First-principles data

Formula	Symmetry	Case	Functional	Remark	Result
BiAs₃Se₆	P2₁/m	-	DFT-PBEsol	-	directional harmonic mean hole mass ⟨1/m_h*⟩⁻¹ 0.512 m_e
Ca₂LaTaO₆ (calcium lanthanum tantalum oxide)	C2/m	-	DFT-r2SCAN	-	directional harmonic mean hole mass ⟨1/m_h*⟩⁻¹ 2.275 m_e
Al₄ScAs₃Se₃	Pmm2	-	DFT-r2SCAN	doubtful	directional harmonic mean hole mass ⟨1/m_h*⟩⁻¹ 0.994 m_e
CdI₂ (cadmium iodide)	R-3m	two-dimensional crystal, 3-layer stack	rVV10	-	directional harmonic mean hole mass ⟨1/m_h*⟩⁻¹ 0.603 m_e
YSI	Pmmn	two-dimensional crystal, 1 monolayer	r²SCAN+D3(BJ)-ATM+SOC	-	directional harmonic mean hole mass ⟨1/m_h*⟩⁻¹ 0.513 m_e
GdNbO₄ (gadolinium niobium oxide)	C2/c	-	DFT-r2SCAN	-	directional harmonic mean hole mass ⟨1/m_h*⟩⁻¹ 1.664 m_e; largest on-site spin moment 6.880 Bohr magnetons
Na₃GaI₄ (sodium gallium iodide)	I4/mmm	-	DFT-r2SCAN	-	directional harmonic mean hole mass ⟨1/m_h*⟩⁻¹ 0.342 m_e
TlO₃Br	R3m	-	rVV10	-	directional harmonic mean hole mass ⟨1/m_h*⟩⁻¹ 1.317 m_e
AuK₂I₃Br₂	P-1	-	DFT-r2SCAN	doubtful	directional harmonic mean hole mass ⟨1/m_h*⟩⁻¹ 0.165 m_e
AuCs₅O₂Te	P4/mmm	-	MS2	doubtful	directional harmonic mean hole mass ⟨1/m_h*⟩⁻¹ 1.935 m_e
Ca2ZnNAs	P21/m	-	N12	-	directional harmonic mean hole mass ⟨1/m_h*⟩⁻¹ 0.187 m_e
SnMg₃STeSe₂	Cm	-	WC	-	directional harmonic mean hole mass ⟨1/m_h*⟩⁻¹ 0.433 m_e; mixing energy relative to Mg₃SnSSe₃ and Mg₃SnSTe₃ in the Cm structure 12.59 meV/atom